DFT results

Within r2SCAN+rVV10, Zn5MnPt6 (Immm) (remark: not the ground state) is found to have a magnetization M of 0.37 μ_B/atom.

CoSnO3 (R-3) (uniaxial strain ∥ [0001]: -3%) was studied in LDA+SOC, where its magnetization M equals 0.60 μ_B/atom.